Simulation summary

Dy2HfS5 (Pnma), at 300 K; DFT (r2SCAN); lattice thermal conductivity (κ$_l$) along [100] 2.6 W/(m·K); κ$_L$ along b 3.5 W/(m·K); κ$_L$ along c 3.4 W/(m·K)
Ba$_5$Sb$_2$O$_2$ (#123), evaluated at temperature T = 300 K; r2SCAN+rVV10; lattice thermal conductivity (k$_L$) 1.1 W/(m·K); isotopically pure lattice thermal conductivity 1.1 W/(m·K); lattice thermal conductivity at a crystallite size of 100 nm 0.93 W/(m·K); thermal diffusivity due to phonons 0.89 mm²/s; volumetric heat capacity at constant volume 1.20 MJ/(m³ K); heat-capacity-weighted anharmonic linewidth (% of frequency) 7.6